Computed values

formula; case; functional; Cl 3p contribution to the orbital from which the electron is removed in vertical ionisation [%]; As 4p contribution to the orbital from which the electron is removed in vertical ionisation [%]; As 4s contribution to the orbital from which the electron is removed in vertical ionisation [%]; H 1s contribution to the orbital from which the electron is removed in vertical ionisation [%]; RMS radius of the vertically ionized orbital [Å]
gaseous InCl3(AsH3); name: (arsine)trichloroindium; ωB97M-V//ωB97X-D3(BJ); 62; 26; 6; 4; 2.6